Simulation summary

We ran r²SCAN on HSE06 geometries on O on N's site next to a vacancy of Ga in wurtzite GaN [P63mc] (charge 0, spin 1, about Cs symmetry, nucleus: Ga with 4 N at 1.88 to 1.99 Å, 4.68 Å from the atom with the most spin) (remark: the ground state is unsure) and found that its CQ(⁶⁹Ga) is -22.2 MHz and its net unpaired spin inside the atomic Voronoi polyhedron is 0.001 electrons.
When the F interstitial (F_{i}) in GaInO4Zn [P2/m, No. 10] (Ga and Zn ordered in rows, charge 0, spin 1/2, about Cs symmetry, nucleus: Ga with 5 O at 1.90 to 2.00 Å, 2.0 Å from the atom with the most spin) is calculated with r²SCAN on HSE06 geometries, the CQ(⁶⁹Ga) is 10.4 MHz and the net unpaired spin inside the atomic Voronoi polyhedron is -0.010 electrons.
We ran DD-PBE0 on HSE06 geometries on Mn on Ga's site in beta-Ga2O3 [C2/m] (charge 0, spin 2, on the Ga site with 6 O at a mean 2.00 Å, about C1 symmetry, nucleus: Ga with 4 O at 1.81 to 1.87 Å, 3.35 Å from the atom with the most spin) and found that its CQ(⁶⁹Ga) is -17.2 MHz and its net unpaired spin inside the atomic Voronoi polyhedron is 0.004 electrons.